Computed values

When Nb₂BeGe (#11) is calculated with r2SCAN meta-GGA, the real part of the relative permittivity at 633 nm is 3.2 and the imaginary relative permittivity (2nk) at 633 nm is 20. We ran r2SCAN meta-GGA on Ag₂Au₈Sn (#12) and found that its real part of the relative permittivity at 633 nm is -17 and its imaginary relative permittivity (2nk) at 633 nm is 8.4. When La₃IrPt₂Zn₃ (#189) is calculated with r2SCAN meta-GGA, the real part of the relative permittivity at 633 nm is -6.6 and the imaginary relative permittivity (2nk) at 633 nm is 12. When LaNi₂Pt (#166) is calculated with r2SCAN meta-GGA, the real part of the relative permittivity at 633 nm is 1.8 and the imaginary relative permittivity (2nk) at 633 nm is 18. We ran r2SCAN meta-GGA on LaNiRh (#74) and found that its real part of the relative permittivity at 633 nm is -2.5 and its imaginary relative permittivity (2nk) at 633 nm is 23. When ScRh₃Si₂ (#74) is calculated with r2SCAN meta-GGA, the real part of the relative permittivity at 633 nm is 2.2 and the imaginary relative permittivity (2nk) at 633 nm is 24. When Ti6ZnGa2 (C2/m) is calculated with r2SCAN meta-GGA, the real part of the relative permittivity at 633 nm is 4.2 and the imaginary relative permittivity (2nk) at 633 nm is 25. When Ta₄W₃Al (#47) is calculated with r2SCAN meta-GGA, the real part of the relative permittivity at 633 nm is -1.3 and the imaginary relative permittivity (2nk) at 633 nm is 34.